Computed values

Crystal	Case	Method	Remark	C_Q(⁷¹Ga) [MHz]
glassy InGaZnO4	Ga atom (bonded to 4 O at 1.83 to 1.87 Å), defect-free, quenched sample 1	LAK on r2SCAN geometries	such values missed their lab check; a learned potential made the glass	-7.3